DFT results

α-cristobalite SiO₂(101) slab with a surface concentration of 4.9 F atoms per nm², ligand transfer F* + B(OCH3)3 → OCH3* + BF(OCH3)2, which hands OCH3 to a top Si atom (originally bonded to 3 O and 1 F), surface unit cell of 1.63 nm²
functional: HSE06-D3(BJ)//r2SCAN+rVV10
remark: not checked against measurements
energy of adsorption before the reaction step (negative if bound): -0.38 eV
ΔE_rxn (separated reactants → separated products): 0.06 eV
energy of the adsorbed products relative to the separated reactants, before desorption: -0.31 eV
desorption energy of the product molecule: 0.38 eV

ferroelectric orthorhombic HfO₂, tungsten substituting for hafnium, charge -3, spin 1/2, about C1 symmetry, nucleus: Hf with 7 O at 2.06 to 2.20 Å, 3.48 Å from the atom with the most spin
functional: DD-PBE0 on HSE06 geometries
remark: hardly checked against measurements for such a metal; the electron may be partly the host's own; the isotropic part lacks core polarization
¹⁷⁷Hf Fermi contact hyperfine interaction: 12.6 MHz
¹⁷⁷Hf anisotropic hyperfine parameter b (A∥ = a + 2b): 0.40 MHz